Q: What does PBEsol give for S substituting for I in matlockite-type BaFI [P4/nmm] (12.5% S)?
A: The net spin magnetisation per cell is 1 μB and the maximum local spin moment is 0.423 μB.

Q: What does MS0 give for a Te-for-I substitution (Te_I) (6-fold site) in AgHgSI [Pmma] (1 in 8)?
A: The net spin magnetisation per cell is 0.997 μB and the maximum local spin moment is 0.265 μB.

Q: What does WC give for neutral antisite Ti on the Sc sublattice (Ti_Sc) in LiScTi₂O₆ [Pmc2₁] (40-atom cell)?
A: The net spin magnetisation per cell is 1 μB and the maximum local spin moment is 0.584 μB.

Q: What does r2SCAN give for a Ga-for-Sn substitution (Ga_Sn) in Ca₂SnO₄ [Pbam] (1 in 8)?
A: The net spin magnetisation per cell is 1 μB and the maximum local spin moment is 0.126 μB.

Q: What does PBEsol give for neutral antisite Cd on the In sublattice (Cd_In) (site 2 of 2) in CdIn₂SnO₆ [R3] (30-atom cell)?
A: The net spin magnetisation per cell is 1 μB and the maximum local spin moment is 0.137 μB.

Task: estimate the r2SCAN result for a neutral interstitial H atom (Hᵢ) in RbCuCl₃ [C2/c] (40-atom cell).
Answer: net spin magnetisation per cell 7 μB and maximum local spin moment 0.577 μB

Task: estimate the r2SCAN result for a neutral In monovacancy (V_In) in KInP [C2/m] (36-atom cell) (remark: doubtful).
Answer: net spin magnetisation per cell 0.498 μB and maximum local spin moment 0.135 μB

Task: estimate the MS-PBEl result for a neutral Ba vacancy (site 1 of 2) in Ba3SiO [Imma] (30-atom cell) (remark: doubtful: the moment doesn't fit the electron count, so bands are partly filled on this k-mesh).
Answer: net spin magnetisation per cell 0.933 μB and maximum local spin moment 0.121 μB

Q: What does rVV10 give for a Cd-for-Cu substitution (Cd_Cu) in CuSiO₃ [Pmma] (1 in 8) (remark: not the ground state)?
A: The net spin magnetisation per cell is 7 μB and the maximum local spin moment is 0.670 μB.

Q: What does r2SCAN+D3(BJ)-ATM give for a H-for-O substitution (H_O) in cubic Y₂O₃ (1 in 24)?
A: The net spin magnetisation per cell is 1 μB and the maximum local spin moment is 0.057 μB.

Task: estimate the PBEsol result for Er substituting for Sr in Ruddlesden-Popper Sr2TiO4 [I4/mmm] (1 in 10) (remark: doubtful).
Answer: net spin magnetisation per cell 2.61 μB and maximum local spin moment 2.554 μB

Task: estimate the HSE03 result for a neutral interstitial N atom (Nᵢ) in Y₂MnNi₄P₃ [P-4m2] (40-atom cell).
Answer: net spin magnetisation per cell 17.59 μB and maximum local spin moment 4.017 μB